Formula & Case & Method & Remark & Result & experiment \\
\hline
hexagonal MoSe$_2$(0001)/cubic InP(111)A, coincidence cell 3 & - & r2SCAN+rVV10 with HSE06 band edges & - & valence offset (film less substrate) -0.473 eV; conduction offset (film less substrate) -0.453 eV & - \\
tetragonal Ga$_2$Te$_5$(100) with a 3C-Ag(111) overlayer, coincidence cell 3 & - & r2SCAN+rVV10 & - & shortest distance across 2.70 Å; interface dipole -1.17 eV & - \\
InAs$_{1-x}$P$_x$ (x = 0.0625)/MgS$_{0.375}$Se$_{0.125}$Te$_{0.5}$ heterojunction (substrate: InAs(110)) & - & HSE06+SOC & this method failed a lab check: barrier for electrons & electron barrier from the first layer into the second 1.46 eV & - \\
P4/nmm Ba2OTe(001) on P41212 SiO2(001) & - & r2SCAN+rVV10 & - & shortest distance across 2.51 Å; interface dipole -2.86 eV & - \\
Ag/CdS(10-10) metal-semiconductor junction & - & r2SCAN meta-GGA & - & interface energy 0.719 J/m² & - \\
HfIr in contact with a-HfO$_2$ & - & r2SCAN meta-GGA & a learned potential made the glass & work function of the parted electrode 3.65 eV; unrelaxed work of separation 3.87 J/m² & - \\
TiN(001) on Al2O3(0001) (corundum structure) & - & r2SCAN+rVV10 with HSE06 band edges & - & electron barrier 3.03 eV & - \\
Pt on ZnS(001) & - & r2SCAN meta-GGA & - & interface energy 0.901 J/m² & - \\
rhombohedral LiRhO$_2$(10-14) with a tetragonal AgGaS$_2$(101) overlayer & - & r2SCAN+rVV10 & - & work of separation 1.13 J/m²; shortest distance across 1.91 Å; interface dipole 1.59 eV & - \\
Os(0001) on CaF2(110) (fluorite structure) & - & r2SCAN+rVV10 with HSE06 band edges & - & electron barrier 4.59 eV & - \\
cubic ThO$_2$(111) with a cubic Ca(111) overlayer, coincidence cell 2 & - & r2SCAN+rVV10 & - & shortest distance across 2.29 Å; interface dipole 1.18 eV & - \\
cubic CaSe(100) with a D8m W$_5$Si$_3$(100) overlayer & - & r2SCAN+rVV10 with HSE06 band edges & this method failed a lab check: a barrier's change between two metals on one substrate & electron barrier 1.15 eV; hole barrier 1.70 eV & - \\
Imm2 Cu2GeTe3(010) on F-43m AlAs(100) & - & r2SCAN+rVV10 with HSE06 band edges & this method failed a lab check: a barrier's change between two metals on one substrate & electron barrier 0.941 eV; hole barrier 1.04 eV & - \\
HfO$_2$(001) [Pbca]/hexagonal ZnO(10-10) & - & r2SCAN+rVV10 with HSE06 band edges & - & valence offset (film less substrate) -1.70 eV; conduction offset (film less substrate) 1.79 eV & the interface of HfO2 with ZnO: conduction band offset = 2.29 eV (HfO2's edge is the higher) \\
orthorhombic BaAu$_2$P$_4$(001) with a tetragonal TiAl$_3$(001) overlayer & - & r2SCAN+rVV10 & - & shortest distance across 2.44 Å & - \\
rhombohedral InSe(0001)/rhombohedral NaLuS$_2$(0001) & - & r2SCAN+rVV10 with HSE06 band edges & - & valence offset (film less substrate) -1.26 eV; conduction offset (film less substrate) -3.38 eV & - \\
orthorhombic Y$_3$TaO$_7$(110) with a 3C-Ag(111) overlayer & - & r2SCAN+rVV10 & - & shortest distance across 2.32 Å; interface dipole 1.03 eV & - \\
I-42d CdGeAs2(110) on I-43m Li3NbO4(110) & - & r2SCAN+rVV10 & - & work of separation 0.616 J/m²; shortest distance across 1.94 Å; interface dipole 1.66 eV & - \\
GaP & (331) surface plane & r2SCAN+rVV10 & may be polar & surface energy 1.38 J/m2 & GaP (zinc-blende, F-43m): surface energy = 1.9 J/m² ((110) face) \\
Fm-3m CoSi2(111) on P63/mmc Al5C3N(0001) & - & r2SCAN+rVV10 & - & shortest distance across 2.06 Å; interface dipole 1.79 eV & - \\
orthorhombic BaCl$_2$(001) with a rhombohedral Sb$_2$TeSe$_2$(0001) overlayer & - & r2SCAN+rVV10 & - & work of separation 0.256 J/m²; shortest distance across 3.41 Å; interface dipole -0.532 eV & - \\
ZrS$_2$/MoSeS bilayer & - & r2SCAN+rVV10 & - & binding energy 15.5 meV/Å²; spacing 3.34 Å; interface dipole 0.0261 eV & - \\
orthorhombic Sb$_2$S$_3$(101) with a face-centered cubic Pt(100) overlayer, coincidence cell 3 & - & r2SCAN+rVV10 & this method failed a lab check: work of separation & work of separation 2.44 J/m² & - \\
Immm LiC(011) on I4/mcm Ba3SiO5(001) & - & r2SCAN+rVV10 with HSE06 band edges & - & valence offset (film less substrate) -2.48 eV; conduction offset (film less substrate) -2.78 eV & - \\